First-principles data

Within MS-PBEl, an arsenic substitutional on oxygen (As_O) (site 1 of 3) in orthorhombic magnesium orthovanadate (Cmce, orthorhombic) (1 in 16) is found to have a calculated largest gap near EF of 0.914 eV and a calculated E_gap (HOMO-LUMO) of 0.223 eV. Experimentally, undoped Mg3V2O8 (Cmce) has an optical gap of 3.85 eV (fundamental absorption boundary, optical absorption).